| formula | symmetry | case | method | remark | result | experimental value |
|---|---|---|---|---|---|---|
| Ca6 O12 Pd3 Sr1 | P1, No. 1 | - | r2SCAN | - | net magnetization 0.00 μ_B/atom | - |
| Ga3 N5 Sn1 Zn1 | P2_1, No. 4 | - | HSE06 | - | computed VBM–CBM gap 2.23 eV | - |
| Ag2 O3 Pd1 | R3c, No. 161 | - | r2SCAN | - | net magnetization 0.00 μ_B/atom | - |
| Ga1 Se1 Sn1 | P-3m1, No. 164 | - | r2SCAN | - | energy width of the hyperbolic regime 0.19 eV; C*ab 9; CIELAB L* 77; CIELAB a* -3; b* component in CIE L*a*b* color space 8; lowest plasma energy Ep over electric-field directions 2.86 eV | - |
| B6 Os1 Re1 Ru1 | Pmn2_1, No. 31 | (001) surface | r2SCAN | - | surface energy σ 2.81 J m-2 | - |
| Ba3 S1 Sn1 | Pnma, No. 62 | (121) surface | r2SCAN+rVV10 | - | surface energy σ 0.54 J m-2 | - |
| HgNi3O2(TeO3)2 | R-3m | - | r2SCAN+U | - | maximum on-site magnetic moment 1.68 Bohr magnetons; magnetic polarization J 0.00 T; energy advantage of parallel spin alignment over the best alternative arrangement -4 meV per magnetic atom | - |
| Zr2CoCuSn2 | P-4m2 | temperature: 300 | Boltzmann equation in r2SCAN | - | mean phonon thermal conductivity at 300 K calculated with the r2SCAN functional 12.8 W m-1 K-1; lowest directional κL at 300 K (r2SCAN, phonon BTE) 11.12 W m-1 K-1; κL,max/κL,min at 300 K (r2SCAN, BTE) 1.23; average relative linewidth ⟨Γ/ω⟩ at 300 K from the r2SCAN phonon Boltzmann equation 0.62 %; wave-like tunneling fraction of the lattice thermal conductivity at 300 K from the Boltzmann transport equation with r2SCAN 0.96 % | - |
| O4 Sb1 Sc1 | Cmmm, No. 65 | - | r2SCAN | - | lowest principal thermal expansivity at 300 K from r²SCAN 0.5 ppm/K; r2SCAN linear thermal expansion coefficient (LTEC) along the direction of maximum expansion at 300 K 6.2 ppm/K | - |
| Ca1 K1 Na1 S4 Si1 | I2_12_12_1, No. 24 | - | HSE06 | - | computed VBM–CBM gap 3.91 eV | - |
| infinite-layer SrFeO2 | - | - | r2SCAN+U | - | formation energy -2.31 eV atom⁻¹ | - |
| Bi1 Na1 Te2 | R-3m, No. 166 | - | HSE06 | - | computed minimum direct band gap 1.85 eV | - |
| Nb4 O8 Tl3 | P-6m2, No. 187 | - | r2SCAN | - | formation energy -2.12 eV atom⁻¹ | - |
| Al2 Be3 Ce3 O12 | Ia-3d, No. 230 | - | r2SCAN | - | atomic volume 10.3 Å^3/atom | - |
| defect chalcopyrite ZnGa2S4 | - | - | r2SCAN | - | formation energy -0.89 eV atom⁻¹ | - |
| C1 Ta3 V3 | Fd-3m, No. 227 | - | r2SCAN | - | formation energy -0.35 eV atom⁻¹ | - |
| F1 Tb1 Te1 | P2_13, No. 198 | - | HSE06 | 4f levels left out | computed VBM–CBM gap 3.41 eV | - |
| C1 Co2 Cr3 P1 | Fd-3m, No. 227 | - | r2SCAN | - | calculated density 7.16 g/cc; E_hull (compound itself excluded from the hull) 57 meV atom⁻¹; E_coh per atom 4.60 eV atom⁻¹; electronic density of states at the Fermi level N(EF) 0.29 per eV per atom | - |
| CsVSe2 | P-1 | - | r2SCAN | - | elastic shear modulus 7 GPa; Young's modulus E 17 GPa | - |
| Al1 As1 Hf1 | P4/nmm, No. 129 | - | PBEsol | - | atomic volume 18.2 Å^3/atom | - |
| Be2Si6H11 | P-1 | - | r2SCAN with independent particles and HSE06's gap | - | Abbe number 10.5; difference in optical absorption threshold between polarizations 1.51 eV; IPA optical dielectric constant 3.96; maximum theoretical power conversion efficiency (PCE) of a solar absorber layer 500 nm thick 1.5 %; abs. coeff. (589 nm) 0.00 per μm | - |
| Cd1 Hg1 Mg2 S4 | I-42m, No. 121 | temperature: 300, mass of: Cd, mass: 173.0 | Boltzmann equation in r2SCAN, with Cd's mass set to 173 | - | share of κ_lat due to interband phonon tunnelling at 300 K (r2SCAN, Boltzmann equation, mass substitution on one element) 3.09 %; four-phonon contribution to the total scattering rate of heat-carrying phonons at 300 K with one element's mass modified (BTE, r2SCAN) 22.1 %; phonon MFP at 50% κL accumulation at 300 K from the r2SCAN BTE with the atomic mass of one element modified 17.2 nm; κph,a (300 K, r2SCAN BTE, modified mass for one atomic species) 4.82 W m-1 K-1; κl,b (300 K, BTE, r2SCAN, mass substitution on one element) 4.82 W m-1 K-1; lattice thermal conductivity along the c axis at 300 K (BTE, r2SCAN, one element's mass modified) 2.11 W m-1 K-1 | - |
| Ge1 Mn1 Ti1 | P-62m, No. 189 | (0001) surface, no spin | r2SCAN | - | surface energy σ 2.61 J m-2 | - |
| pyrite-type ZnSe2 | Pa-3 | temperature: 900, bands: hse06, carriers: electrons, doping: 19 | AMSET without the carriers' screening of phonons (r2SCAN's bands fitted to HSE06's, with spin-orbit coupling) | - | AMSET thermopower at n = 10¹⁹ cm⁻³ and T = 900 K -501 μV/K; maximum n-type power factor at 900 K (AMSET) 20.3 μW/(cm K²); (S²σ)_max along the best-performing axis (n-type, T = 900 K, AMSET) 20.3 μW/(cm K²); best-to-worst-axis S²σ ratio at 900 K from AMSET, at the electron concentration that maximizes the best-axis S²σ 1.0; maximum figure of merit zT under electron doping at 900 K using an assumed lattice thermal conductivity 1.16 | - |
| Tb2ReC2 | Pnma | - | r2SCAN | - | calculated density 10.49 g/cc; E_hull (compound itself excluded from the hull) -55 meV atom⁻¹; electronic density of states at the Fermi level N(EF) 0.38 per eV per atom | - |
| Al2 K1 Mg1 P3 | P6_3mc, No. 186 | - | HSE06 | - | atomic volume 22.5 Å^3/atom | - |
| Cs4FeRuO6 | Amm2 | - | r2SCAN+U | the magnetic order is undecided | net magnetization 0.50 μ_B/atom | - |
| Li2Y2MgHfZr3N8 | P3m1 | - | r2SCAN | - | formation energy -1.69 eV atom⁻¹ | - |
| CrTiO3 | Cc | - | r2SCAN+U | - | formation energy -2.75 eV atom⁻¹ | - |
| Ni3 P1 | Pnma, No. 62 | - | r2SCAN | - | bulk modulus B0 216 GPa | Ni3 P1 (schreibersite, I-4): bulk modulus = 195 GPa (298 K, isothermal, 3rd-order Birch-Murnaghan fit, powder and single-crystal data combined, synchrotron XRD compression) |
| O3 Ti2 | Ibca, No. 73 | - | r2SCAN+U | - | calculated density 4.32 g/cc; E_hull (compound itself excluded from the hull) -43 meV atom⁻¹ | O3 Ti2 (corundum, R-3c): density = 4486 kg/m³ (calculated density) |
| Li4 O5 Te1 | I4/m, No. 87 | - | r2SCAN, averaged at 300 K, over all directions | - | avg. mh* 5.41 m_e | - |